DFT results

compound  space group  system  functional  remark  result
amorphous MoO3, OH coverage 4.1 nm⁻² (native MoOx model)  -  inhibitor layer of 3-hexyne (bound by hexyne + H* → C6H11*), inhibitor coverage 0.7 nm⁻² (molecules), 1.46 nm² cell  r2SCAN+rVV10  one patch of a glass that a learned potential made  A_vdW/A_surface, with A_vdW the area covered by the molecules' van der Waals spheres 0.24; largest pinhole diameter 8.4 angstrom; mean vertical distance from the surface to the molecules' topmost atoms 1.8 angstrom
gaseous LaMe  -  name: methyllanthanum  CCSD(T)//ωB97X-D3(BJ)  not checked against measurements; not a one-electron transition, so may not be a spectrum's first strong band  vertical IP 5.61 eV
pristine Ru(0001)  -  reaction RuO4 → RuO3* + O* at a full inhibitor layer of butanal (bound by butanal → C4H7O* + ½ H2; 3.8 per nm²), A = 1.57 nm², P = 10 Pa  transition-state theory on optB88-vdW//r2SCAN+rVV10  not checked against measurements; from a constrained structure, not a true saddle; the inhibitors move aside, over an unknown barrier; the rate leaves out the wait in a deeper state, so may be far too fast; the top may be a constrained point on the way into the layer; with estimated vibrations  common logarithm of the rate coefficient for the reverse process (per second) at 250 °C -14.9; decadic logarithm of the reaction probability per incident molecule at 250 °C -0.5
elementary step CH2C(O)CHC(CH2)O* + * → CH2C(O)CHC(CH)O* + H* on Mo(111)  -  -  RPBE//rev-vdW-DF2  not checked against measurements  reaction energy relative to isolated adsorbed species, without coadsorbate interactions 0.04 eV
bare TiN(100)  -  F atom (bonded to B) of intact adsorbed BF3, coverage 0.86 per nm²  r2SCAN ΔSCF on r2SCAN+rVV10 geometries  not checked against measurements  F 1s binding energy shift relative to F bonded to B in gas-phase BF3 (work function of the adsorbate-free surface added) -5.12 eV; initial-state F 1s chemical shift referenced to B-bonded F in the free BF3 molecule, after adding the surface's pre-adsorption work function -2.25 eV; screening term in ΔEB(F 1s) relative to B-bound F in BF3(g), with the adsorbate-free work function φ added to the Fermi-referenced EB -2.87 eV
ZB GaN:Be,O (2.08% of cations replaced by Be, 2.08% of anions by O)  -  stress-free, Ga47BeN47O SQS supercell, one configuration  PBEsol  the same calculation in HSE06 missed its lab check  theoretical band-gap energy (counting any defect levels) 1.73 eV
C  No. 227  defect pair of a substitutional Ge impurity and a substitutional O impurity, minimum-energy configuration at every charge state  r2SCAN  -  lowest principal value of the force dipole tensor at defect charge q = +1, Fermi level at the top of the valence band (positive when it dilates the crystal) 22.8 eV; intermediate principal value of the elastic dipole tensor (positive = expansive) for charge state +1, Fermi level at the VBM 33.7 eV; largest principal value of the elastic dipole tensor in charge state +1 with the Fermi level at the VBM (positive for lattice expansion) 54.6 eV
3C-SiC crystal (F-43m) with 1.5×10²¹ antimony atoms per cubic centimeter incorporated on 3.12% of its carbon sites  -  periodically repeated neutral dopants, lattice constants fixed at the undoped r2SCAN values, no SOC  HSE06 on r2SCAN geometries  not checked against measurements  doping-induced valence band edge shift (aligned at the host cores) 0.434 eV; valence-band-edge spectral weight after doping 52 %; Sb contribution to the valence band maximum 28 %; ΔE_CBM (doped minus undoped, host cores aligned) -0.155 eV; fraction of spectral weight preserved at the conduction band edge 97 %; antimony character of the conduction band edge 4.6 %
T-phase (P4mm) BaTiO3 (001) layer between two grounded Pt (001) contacts  -  17 cation planes thick, ending in BaO, at -3% biaxial strain, fcc Pt strained to fit the film, single domain, planes counted from the interface that the polarization points away from  r2SCAN+rVV10  not checked against measurements; an interface reacted  average Bader charge of the cations in cation plane 1 1.52 e; average Bader charge of the cations in cation plane 2 2.25 e; average Bader charge of the cations in cation plane 3 1.56 e; average Bader charge of the cations in cation plane 4 2.26 e; average Bader charge of the cations in cation plane 5 1.56 e; average Bader charge of the cations in cation plane 6 2.26 e
amorphous SiO2 surface with 4.1 fluorine atoms per square nanometer  -  etch step (*O)2SiF2 + H2O(g) → (*O)SiF2(OH) + *OH (H2O breaking the Si-O back bond), cleavage of the 1.61 Å bond of the Si initially coordinated by F at 1.56 and 1.58 Å and O at 1.60 and 1.61 Å, cell area 1.45 nm²  transition-state theory on rev-vdW-DF2//r2SCAN+rVV10  r2SCAN+rVV10 missed its lab check on barriers; one patch of a glass that a learned potential made; one site of one small amorphous model; the surface is metastable, as it has a lower form  log10(r/s⁻¹) for barrier crossing per vacant site from the gas at 1 Torr and 25 °C -10.5; log10(r/s⁻¹) for barrier crossing per vacant site from the gas at 1 Torr and 250 °C -5.0; log10(r/s⁻¹) for barrier crossing per vacant site from the gas at 1 Torr and 600 °C -2.0; decadic logarithm of the barrier-crossing rate constant in s⁻¹ from the adsorbed state at 25 °C -5.2; decadic logarithm of the barrier-crossing rate constant in s⁻¹ from the adsorbed state at 250 °C 1.9; decadic logarithm of the barrier-crossing rate constant in s⁻¹ from the adsorbed state at 600 °C 5.7
gaseous NI2⁻  -  triplet, in loosely held pieces, anion of: nitrogen diiodide  ωB97X-D3(BJ)  -  mode 1 harmonic frequency (4 modes sorted low to high) 87 cm^-1; mode 2 harmonic frequency (4 modes sorted low to high) 98 cm^-1; mode 3 harmonic frequency (4 modes sorted low to high) 98 cm^-1; mode 4 harmonic frequency (4 modes sorted low to high) 581 cm^-1
low-density non-crystalline InGaZnO4 (mass density 5.53 g/cm³)  -  O atom (bonded to 1 In, 1 Ga and 1 Zn; 2.73 Å from the defect) at an O vacancy (charge +2; the missing O was bonded to 2 In, 1 Ga and 1 Zn; nearest metals Ga at 2.0 Å, Zn at 2.0 Å, In at 2.2 Å, In at 2.7 Å and In at 2.8 Å)  r2SCAN  such values missed their lab check; a learned potential made the glass  C_Q(¹⁷O) 5.30 MHz; quadrupolar asymmetry parameter ηQ 0.67